r²SCAN run on Zr4Ta2C5 in C2/m finished: bulk modulus = 221 GPa
r²SCAN run on intermetallic Ni5Al (10-10) in P-62m, 3.7 Å slab finished: work function = 4.25 eV
PBEsol run on Ge2Si7C in R3m finished: formation energy = 0.21 eV per atom
r²SCAN run on silver antimony telluride (AgSbTe2) in C2/m, (010) surface, 6.5 Å slab finished: work function = 4.71 eV